Simulation summary

ZnTe in F-43m, +2.4% shear strain between [110] and [001]
functional: PBEsol+D3(BJ)
conduction-band effective mass: 0.09 m_e
experiment: unstrained ZnTe (F-43m): electron mass = 0.124 m_e (conduction band edge)

PbC2O4 (lead oxalate) in C2/c, +0.8% biaxial strain in the (010) plane
functional: vdW-DF2
remark: doubtful
conduction-band effective mass: 2.92 m_e

C16Cl8N2 in P-1
functional: TASK
conduction-band effective mass: 4.51 m_e

lead bismuth oxide PbBi2O4 in C2/m
functional: r2SCAN meta-GGA
remark: doubtful
conduction-band effective mass: 0.60 m_e

PbCd3SSe3 in P3m1
functional: HSE06 hybrid DFT
conduction-band effective mass: 0.29 m_e

InSbS3 in P3m1
functional: DFT-LDA
conduction-band effective mass: 0.26 m_e

parawollastonite-type cadmium metasilicate, +2% uniaxial strain along [010], other dimensions held
functional: DFT (PBEsol)
conduction-band effective mass: 0.37 m_e

Cd2Hg2Zn4SeS7 in Pm, +4.5% shear strain between [010] and [001]
functional: DFT (PBEsol)
conduction-band effective mass: 0.09 m_e